Simulation summary

crystal & space group & method & worst-axis ρ0λ [×10⁻¹⁶ Ω m²] \\
\hline
Sc8Au2C3N3 & P-3m1 & r2SCAN & 323 \\